Computed values

When tin at the coincidence interface joining Ru(0001) to a graphene bilayer (substituting on the most open Ru site, one solute atom per 0.82 nm², matched at 13:16 surface cells, rotated by 13.9°, graphene strained by -1% and -1%) is calculated with r²SCAN+rVV10 (remark: not checked against measurements; an idealized interface, with no sites tried inside the graphene), the segregation energy from substitutional solution in bulk ruthenium (negative when the solute is bound) is -1.57 eV. We ran RPBE on Ge at the (11-23)[1-100] symmetric tilt grain boundary in hcp Ru (one solute atom per 0.83 nm²) (remark: the same calculation in r2SCAN missed its lab check) and found that its impurity segregation energy from substitutional solution in bulk ruthenium, energetically most favourable site (negative if bound) is -1.00 eV. We ran DFT (r2SCAN) on Ni at the coincidence-site interface formed by Ru(0001) and WC-structure TaN(0001) with N termination (substituting on the most compressed Ru site, one solute atom per 1.01 nm², matched at 16:13 surface cells, rotated by 13.9°, TaN strained by 2.2% and 2.2%) (remark: not checked against measurements; an idealized interface, with no sites tried inside the TaN) and found that its segregation energy from substitutional solution in bulk ruthenium (negative when the solute is bound) is -0.45 eV. We ran DFT (r2SCAN) on hafnium segregated at the Ru(0001)∥O-terminated α-quartz SiO2(0001) coincidence interface (substituting for Ru 0.2 Å from the interface plane, one solute atom per 0.82 nm², matched at 13:4 surface cells, rotated by 13.9°, SiO2 strained by -0.9% and -0.9%) (remark: not checked against measurements; an idealized interface, with no sites tried inside the SiO2) and found that its segregation energy from substitutional solution in bulk ruthenium (negative when the solute is bound) is -3.28 eV. When F at the Ru/TiN coincidence phase boundary, (0001) plane of Ru against the N-terminated (111) plane of TiN (one solute atom per 1.01 nm², matched at 16:13 surface cells, rotated by 13.9°, TiN strained by 0.3% and 0.3%) is calculated with DFT (PBEsol) (remark: not checked against measurements; an idealized interface, with no sites tried inside the TiN), the impurity segregation energy from substitutional solution in bulk ruthenium, energetically most favourable site (negative if bound) is -2.30 eV.